Simulation summary

compound	space group	system	functional	remark	result
Bi6 Lu1 Y5	C2/m, no. 12	-	PET-OMAD-S (machine-learned potential)	without LO-TO splitting	top zone-centre optical mode 159 cm-1
Bi1 Ga1 Mg2 O6	R3, no. 146	-	GGA-PBEsol	-	orientationally averaged effective hole mass (harmonic average) 1.948 mₑ; G_VRH 79.42 GPa; aggregate Young's modulus Y (VRH) 203.5 GPa; elastic stiffness c11 276.0 GPa; elastic stiffness c12 113.5 GPa
C₂₀H₁₆Br₂	P-1, no. 2	at 1.5 GPa	DFT-LDA	-	calculated band gap 3.08 eV
Cr1 H6 K2 Li1	P-3m1, no. 164	-	HSE	-	calculated band gap 4.62 eV
AlSe (aluminum monoselenide)	-	2D slab, -1% biaxial strain in its plane	HSE06@PBE	-	valence band maximum below the vacuum level 6.30 eV
Cu1 In1 Pd1	P-6m2, no. 187	-	GGA-PBEsol	-	volume per atom 15.6 A^3/atom
Ag2 Cu1 Fr1 S2	C2/m, no. 12	-	HSE	-	formation energy -0.57 eV/atom
Pb3Sn3Se4Te2	C2/m	+4.5% shear strain between [010] and [001]	r²SCAN	-	average nearest-neighbour interatomic distance 3.067 Å; minimum first-shell coordination distance d_min of Pb 3.018 Å; longest Pb–neighbour distance in the first coordination sphere 3.178 Å
Mn1 P2 Pt1 Y1	I-4m2, no. 119	-	PBEsol+SOC	-	density of states N(E) averaged over approximately E_F ± 0.2 eV 0.503 states/eV per atom
Al1 La1 Se2	Cm, no. 8	at 1.5 GPa	r²SCAN	-	volume per atom 24.5 A^3/atom
HfTaNb2S8	C2/m	-	rVV10	-	formation energy -1.27 eV/atom
Co1 Cr1 O6 Pr2	R-3, no. 148	-	PBEsol+U+SOC	-	net magnetization 0.68 μ_B/atom
K3 Mo1 S4	I-43m, no. 217	-	v2-sregTM	-	calculated band gap 0.00 eV
CoCu	Pmma	at 20 GPa	r²SCAN	-	density of states N(E) averaged over approximately E_F ± 0.2 eV 0.596 states/eV per atom; average Fermi velocity 3.925 10⁵ m/s; spin polarization near E_F -52.24 %; G_VRH 58.99 GPa; aggregate Young's modulus Y (VRH) 165.0 GPa; maximum site-projected spin moment 1.882 Bohr magnetons
Br5 Cr1 Ti1	Immm, no. 71	-	r²SCAN	doubtful	maximum site-projected spin moment 3.882 Bohr magnetons
C₄H₆O₂Se₂	P-1, no. 2	-	r²SCAN+D4	-	orientationally averaged effective hole mass (harmonic average) 3.258 mₑ